First-principles data

When the Cu1 Pd3 Pt2(1 1 0) surface (space group #123) (7.8 Å thin film) is calculated with HSE06, the E_vac − E_F is 5.29 eV.

We ran PBEsol on Fe3Ni2 (space group Pmna) (remark: without LO-TO splitting) and found that its maximum zone-center phonon frequency (no LO-TO splitting) is 331 cm^-1.

We ran r2SCAN on the Ag1 Mg4 Y1(0 0 1) surface (space group #51) (7.6 Å thin film) and found that its E_vac − E_F is 3.46 eV.

When a neutral lanthanum-on-calcium antisite in Ca2 Fe1 La1 O6 (space group #148) (40-atom simulation cell) is calculated with HSE06 (remark: not the ground state), the calculated largest energy gap near the Fermi level is 1.700 eV, the calculated gap between the highest occupied and lowest unoccupied levels is 0.000 eV, the total spin magnetic moment of the cell is 11 Bohr magnetons and the largest single-site spin moment (m_max) is 2.922 Bohr magnetons.

When F4 H2 Sr1 (space group #70) is calculated with TPSSh, the calculated energy band gap is 9.12 eV.

When a neutral Al vacancy in Hf2Ga2Al (space group P4/mbm) (40-atom cell) is calculated with HSE06, the electronic density of states near the Fermi level (within about 0.4 eV) is 0.311 states/eV per atom.

We ran HISS on niobium replacing tungsten in a sheet of F2 O2 W1 (25% Nb doping) (remark: doubtful) and found that its calculated largest energy gap near the Fermi level is 2.577 eV.

We ran HSE06 on sulfur replacing oxygen (site 3 of 6) in Ba1 O8 V3 (space group #11) (1 in every 32 substituted) and found that its calculated gap between the highest occupied and lowest unoccupied levels is 2.747 eV, its total spin magnetic moment of the cell is 4 Bohr magnetons and its largest single-site spin moment (m_max) is 0.769 Bohr magnetons.